First-principles data

## AuPtSe2 (space group P2/m)
MACE-MPA-0 (machine-learned potential) results
ΔHf: -0.17 eV/atom

## C4H12Si (space group Pnma), P = 8 GPa
HSE06+D3 results
volume: 6.5 Å³ per atom

## AlNi3Mn2S8 (space group R-3m)
DFT (r2SCAN) results
net spin moment: 0.47 μB/atom

## Mo2SSe2Te (space group P3m1), +1% (0001) biaxial strain
hybrid DFT (HSE06) results
calculated Eg: 0.69 eV

## Zr2HfN (space group Cmc21), under biaxial strain of -4.5% in the (010) plane, other dimensions fixed
DFT (LDA) results
electronic DOS in a window of about ±0.2 eV centered on the Fermi energy: 0.636 states/eV per atom

## PbPdHf (space group F-43m)
DFT (r2SCAN) results
volume: 21.9 Å³ per atom

## UPdZn (space group P-62m)
optB88-vdW+SOC results
remark: not the ground state
electronic DOS in a window of about ±0.2 eV centered on the Fermi energy: 1.673 states/eV per atom
maximum site-projected spin moment: 1.807 μB
largest orbital moment magnitude on any atom: 1.576 μB

## Zr2FeIn3 (space group P63/mmc)
DFT (PBEsol) results
remark: not the ground state
elastic Debye temperature θD: 332.1 K